Simulation summary

LDA run on vacancy-compensated Er-doped ZrO2 in the antipolar Pbca structure, 6.25% Er on cation sites, 1.56% V_O on O sites, stress-free, one quasi-random Zr30Er2O63 cell (remark: not checked against measurements) finished: energy relative to the polar orthorhombic Pca2_1 phase = -8.7 meV per formula unit
ωB97M-V//ωB97X-D3(BJ) run on the gas-phase dissociation SnMe3(tBu)⁺ → SnMe3⁺ + tBu (remark: not checked against measurements) finished: ΔE of dissociation at 0 K = 1.32 eV
harmonic transition-state theory on r2SCAN+rVV10//rev-vdW-DF2 run on chlorine abstraction from adsorbed Al(CH3CH(CH2)CH3)2Cl by the aluminum/scandium-terminated (111) face of Al3Sc to leave Al(CH3CH(CH2)CH3)2 and Cl on the surface (remark: the same calculation in rev-vdW-DF2 missed its lab check on barriers; no saddle, as the path falls straight to the products) finished: 200 °C forward rate constant, log10(k/s⁻¹) = 10.5, 300 °C forward rate constant, log10(k/s⁻¹) = 10.8, 400 °C forward rate constant, log10(k/s⁻¹) = 11.1, 300 °C reverse rate constant per site at unit coverages, log10(k/s⁻¹) = 9.5, log10 of the reactive sticking coefficient at 300 °C = 0.0
LAK + Landauer transport run on asymmetric 52.2° grain boundary (3 -4 0)/(2 -11 10) (Σ75) in fcc Cu (remark: the same calculation in r2SCAN missed its lab check; may depend on the cell's size; a form of nearly equal energy has another resistance) finished: ASR (area-specific resistance) = 0.202 fΩ m², mean electron reflection probability = 19.1 %, Landauer G/A = 0.9441 ×10¹⁵ S/m²
r2SCAN-D4//ωB97X-D3(BJ) run on gaseous TeCl(NEtMe), name: chloro(ethylmethylamido)tellurium (remark: not checked against measurements; the ion is at best metastable) finished: adiabatic ionisation potential (AIP) = 7.50 eV
ωB97M-V//ωB97X-D3(BJ) run on gas-phase dissociative electron attachment e⁻ + HfH(NMe2)2 → Hf(NMe2)2⁻ + H (remark: not checked against measurements) finished: minimum energy thermochemically required for the reaction at 0 K = 3.03 eV
ωB97M-V//ωB97X-D3(BJ) run on gas-phase dissociative ionization e⁻ + CrO2H(OiPr) → CrO2(OiPr)⁺ (rearranged) + H + 2 e⁻ (remark: not checked against measurements) finished: minimum energy thermochemically required for the reaction at 0 K = 10.41 eV
r²SCAN run on wurtzite GaN with Zn on 8.33% of the cation sites and Zr on 8.33% of the cation sites, stress-free, one quasi-random Ga40Zn4Zr4N48 cell, single domain (remark: not checked against measurements) finished: 33 component of the piezoelectric stress tensor e = 1.12 C m⁻², 31 component of the piezoelectric stress tensor e = -0.48 C m⁻², 15 component of the piezoelectric stress tensor e = -0.27 C m⁻², e31,f = -0.83 C m⁻²
transition-state theory on r2SCAN+rVV10 run on a-SiO2 (4.1 OH/nm²), reaction O-H* + Ru(EtCp)(dmpd) → O-Ru(EtCp)* + Hdmpd (Ru(EtCp)(dmpd) = (2,4-dimethylpentadienyl)(ethylcyclopentadienyl)ruthenium) at a full inhibitor layer of butylphosphonic acid (bound by BuPO3H2 + OH* → PC4H10O3* + H2O; 3.4 per nm²), less one molecule per cell,, 1.45 nm² cell, gas at 10 Pa (remark: not checked against measurements; an unconfirmed saddle; one patch of a glass that a learned potential made; the slab has a lower form; with estimated vibrations) finished: log10 of the pre-exponential factor for the reaction from the adsorbed state in s⁻¹ at 250 °C = 13.4, log10(k/s⁻¹) from the adsorbed state at 250 °C = -2.8
HSE06 on r2SCAN geometries run on amorphous-phase In2O3, In atom (bonded to 6 O at 2.07 to 2.34 Å) (the lower in coupling of 2 such), defect-free, quenched sample 1 (remark: such values missed their lab check, which had only other elements; a learned potential made the glass) finished: ¹¹⁵In NMR quadrupolar coupling parameter C_Q = -149 MHz
PBE0-D3(BJ)//ωB97X-D3(BJ) run on gas-phase reaction Hf(N(CH3)2)3Cp + SiH3OH → Hf(N(CH3)2)2(OSiH3)Cp + HN(CH3)2, second reactant: a molecular model of a lone silanol, in its smallest model; surface modeled: silica (remark: not checked against measurements) finished: ΔH_rxn at 298 K = -93.1 kJ mol⁻¹
ωB97M-V/C-PCM//B3LYP-D4 with no outer waters run on substitution step from [Hf(H3SiO4)(OH)3(H2O)2] + H4SiO4 to [Hf(H3SiO4)2(OH)2(H2O)2] + H2O in water, ligand, in any protonation state: silicate (remark: not checked against measurements, and ωB97M-V/SMD's mean absolute error on binding constants is 8.1 log units) finished: log K at 25 °C = 4.4